r2SCAN molecular dynamics run on fluorinated m-HfO2 (001) bearing 7.6 bridge-bonded F per nm², recoil ejection of O from the surface, O recoil of 13.11 eV, one trajectory, polar 25° from the outward normal, azimuth random among open directions, O 0.21 Å below the topmost atom with 2 bonds to surface Hf atoms, 1.06 nm² cell, 0 K finished: surface-normal KE of O (t = 5.13 fs) = 8.89 eV, surface-normal KE of O (t = 10.07 fs) = 6.01 eV, surface-normal KE of O (t = 16.87 fs) = 3.48 eV, surface-normal KE of O (t = 25.85 fs) = 2.11 eV, surface-normal KE of O (t = 37.25 fs) = 1.21 eV, surface-normal KE of O (t = 51.47 fs) = 0.77 eV
r2SCAN+rVV10 run on bare Cu(111) surface, band of the C-H stretch of CH bonded to two C and Ru (5 modes per cell) at the reacting site after the step RuCp2 → Ru(C5H5)* + C5H5*, 0.9 nm² per periodic cell (remark: such values missed their lab check in r2SCAN+rVV10; the product may have lower forms) finished: lowest harmonic normal-mode frequency within the band = 3203 cm⁻¹, maximum harmonic wavenumber among the band's modes = 3232 cm⁻¹
HISS run on Cu replacing Ga near the interface of an amorphous Al2O3 layer on amorphous InGaZnO4, z = 0.5 Å into a-InGaZnO4 (z = 0 at interface 2), bonding neighbors: 5 O (remark: one site in one model; one charge is only metastable; the glass itself may hold the carrier) finished: -1/-2 CTL referenced to the VBM of amorphous InGaZnO4 = 3.67 eV
PBEsol on HSE06 geometries run on zinc-blende gallium monoarsenide, Zn atom occupying a Ga lattice site paired with an As vacancy, charge +1, spin 1/2, about Cs symmetry, nucleus: Ga with 4 As at 2.45 to 2.47 Å, 4.04 Å from the atom with the most spin (remark: this charge is never the stable one) finished: Voronoi atomic spin population ρ = 0.016 electrons
PBE0-D3(BJ)//ωB97X-D3(BJ) run on the reactant complex of the gas-phase reaction MoO2(acac)2 + C6H5OH → MoO2(OC6H5)(acac) + Hacac, singlet; second reactant: a molecular model of a phenolic hydroxyl; surface modeled: an oxidised carbon mask, or a resist; Hacac: acetylacetone (enol), acac: acetylacetonate (remark: not checked against measurements) finished: H_rel (298 K, separated reactants as zero) = -52.7 kJ/mol
r2SCAN-D4/SMD//B3LYP-D4 run on oxidation by H2O2(aq) combined with F⁻ of the germanium-silicon bond in the GeH3-SiH3 cluster used to model SiGe, microsolvated by 3 additional waters, 1 M etchant with its components preassociated, oxidation via a stepwise route (remark: this method missed its lab check; no saddle was found, so a constrained structure stands in for it) finished: relative free energy of TS2 at 25 °C (Ge-Si cleavage, separated reactants taken as zero) = 65.3 kJ/mol
r²SCAN run on cubic diamond (carbon), Mg on a lattice site paired with a single vacancy, net magnetization 3 μB (q = -1), 2 μB (q = -2) (remark: the spin is unsure; such energies were too low in their lab check) finished: vertical emission energy for radiative capture of an electron by the defect in charge state -1 = 1.75 eV, vertical optical transition energy for electron ionization at q = -2 = 1.93 eV, vertical luminescence energy for valence-band hole capture, initial defect charge -2 = 2.43 eV, E_opt (vertical), hole photoionization to the valence band from charge -1 = 2.61 eV
DD-PBE0 + transition-state theory with r2SCAN prefactors run on interstitial H in a non-crystalline In-Ga-Zn mixed oxide (In:Ga:Zn = 1:1:2 by moles of metal), S8 (162-atom structural model) (remark: a learned potential made the glass; the activation energy is too high, to judge by measurements) finished: log10 of the effective defect diffusivity in cm²/s at 100 °C, Fermi level at the conduction band minimum, including trapping at charge -1 = -16.9, log10 of the effective defect diffusivity in cm²/s at 200 °C, Fermi level at the conduction band minimum, including trapping at charge -1 = -13.6, log10 of the effective defect diffusivity in cm²/s at 300 °C, Fermi level at the conduction band minimum, including trapping at charge -1 = -11.5, log10 of the effective defect diffusivity in cm²/s at 400 °C, Fermi level at the conduction band minimum, including trapping at charge -1 = -10.0